Computed values

formula  symmetry  theory  formation energy per atom [eV atom⁻¹]
Ag3RhF7  Cm  r2SCAN meta-GGA  -1.5
Ca2RhCu  Amm2  r2SCAN meta-GGA  -0.3
Mg2Ni2RuZn5  P4/mbm  r2SCAN meta-GGA  -0.2
Pd2SBr2  I41/amd  r2SCAN+rVV10  -0.4
C12H10N4O6  C2/c  r2SCAN+rVV10  -0.1
AgBi2Se3F  P21/m  r2SCAN meta-GGA  -0.7
Tb5Au2Sb  I4/mcm  r2SCAN meta-GGA  -0.9
HfRhIrCu  Pmmm  r2SCAN meta-GGA  -0.7